Mn₂AuN (#166), Va_N⁰ center, supercell size: 28 atoms; HSE06; density of states within about 0.4 eV of the Fermi level: 0.289 states/eV per atom; spin polarisation near the Fermi level: 24.27 %; net spin moment of the cell: 57.01 μB; largest spin moment on one atom: 3.974 μB
Pd12InSb3 (P4/mmm), neutral Pd-on-Sb antisite (site 2 of 2), 32-atom cell; r2SCAN; density of states within about 0.4 eV of the Fermi level: 0.472 states/eV per atom
Sc₂Pt₃Al (#166), Al_Pt⁰ center, supercell size: 24 atoms; PBEsol; density of states within about 0.4 eV of the Fermi level: 0.578 states/eV per atom
Ca3MgPd8 (Cm); r²SCAN+D3(BJ)-ATM; density of states within about 0.4 eV of the Fermi level: 0.488 states/eV per atom
VIr3 (Pm-3m), Mn substituting for V, 1 in 8; HSE12; density of states within about 0.4 eV of the Fermi level: 0.331 states/eV per atom; spin polarisation near the Fermi level: 21.36 %; net spin moment of the cell: 4.737 μB; largest spin moment on one atom: 4.219 μB
SrCa₂Zn₂ (#127), Cd_Zn center, 1 of 12 replaced; HSE06; density of states within about 0.4 eV of the Fermi level: 0.614 states/eV per atom
CaLa₂Zn (#99), Va_La⁰ center (13-fold site), supercell size: 32 atoms; HSE06; density of states within about 0.4 eV of the Fermi level: 0.916 states/eV per atom
RuZn4Cd2 (I4/mmm); LDA; density of states within about 0.4 eV of the Fermi level: 0.364 states/eV per atom
Ru₆CoCuAl₈ (#123), Va_Ru⁰ center (site 4 of 4), supercell size: 32 atoms; N12 (remark: doubtful); density of states within about 0.4 eV of the Fermi level: 0.569 states/eV per atom
Hf2InN (R-3m), P substituting for N, 1 in 7; SCAN+rVV10; density of states within about 0.4 eV of the Fermi level: 0.373 states/eV per atom
Ti₄BTe₂ (#87), Ti_Te⁰ center, supercell size: 28 atoms; r²SCAN+SOC (remark: doubtful: the average over energy may be far from the value at the Fermi level itself, and can even change the other way); density of states within about 0.4 eV of the Fermi level: 0.835 states/eV per atom
Hf2PdAg3 (P4mm), Cu substituting for Pd, 1 in 4; GAM; density of states within about 0.4 eV of the Fermi level: 0.467 states/eV per atom